Computed values

| formula | space group | system | functional | remark | result |
|---|---|---|---|---|---|
| ZrGe | #63 | neutral V_Zr, calculated in a cell of 24 atoms | DFT-PBEsol | - | density of states within about 0.4 eV of the Fermi level 0.402 states/eV per atom |
| ordered PbS0.5Se0.5 | #31 | (100) slab, 8.6 Å thick film | WC | - | ionization energy 4.55 eV |
| cubic antiperovskite AlLa3N | - | Ga_Al, 1 out of 8 | DFT-PBEsol | - | substitution energy -0.35 eV |
| CuNdSi | #194 | - | hybrid DFT (HSE06) | - | net magnetic moment 1.02 μB/atom |
| ZnNbSc2 | #123 | neutral Sc_Nb, calculated in a cell of 32 atoms | r2SCAN+SOC | - | density of states within about 0.4 eV of the Fermi level 0.863 states/eV per atom |
| GaGeO3 | P-31m | Si substituting for Ga, 1 in 6 | hybrid DFT (HSE06) | doubtful: it includes the strain energy of another functional's geometry | substitution energy 0.32 eV |
| SnPd8Pt2 | #2 | neutral V_Pt, supercell size: 33 atoms, reference: pure elements | SOGGA11 | doubtful: it includes the strain energy of another functional's geometry | formation energy 1.22 eV |
| IrFe2 | #63 | - | DFT-PBEsol | not the ground state; doubtful | net magnetic moment 0.02 μB/atom |
| Lu4SrBa5O10Te2 | #107 | - | DFT-PBEsol | doubtful | hole mass (harmonic mean over directions) 0.634 m_e |
| HfSeH2 | #160 | As_Se, 1 out of 16 | PET-OMat-S (machine-learned potential) | - | substitution energy 1.33 eV |
| NbNa3Se4 | #217 | (001) slab, 18.4 Å thick film | MS2 | doubtful: it includes the strain energy of another functional's geometry | surface energy 0.22 J/m2 |
| Cu4Sc3Y | #123 | neutral Y_Sc (site 1 of 3), calculated in a cell of 32 atoms | DFT-PBEsol | - | density of states within about 0.4 eV of the Fermi level 0.794 states/eV per atom |
| Ta2Pt4Ni3 | C2/m | (001) surface, 15.1 Å film | DFT-PBEsol | - | work function 4.92 eV |
| WNbS2Te2 | #8 | nanosheet, 1-layer | HSE06+D3(BJ) | - | calculated band gap 0.00 eV |
| InCu4Dy | #216 | - | HSEsol | doubtful: the cells may be in different spin or electronic states, so their differences needn't come from the stated change | density of states within about 0.4 eV of the Fermi level 0.729 states/eV per atom; spin polarisation near the Fermi level -91.98 %; largest spin moment on one atom 4.990 μB |
| Ti6C5F | #12 | neutral V_Ti (site 1 of 2), calculated in a cell of 36 atoms | BEEF-vdW | - | density of states within about 0.4 eV of the Fermi level 0.274 states/eV per atom |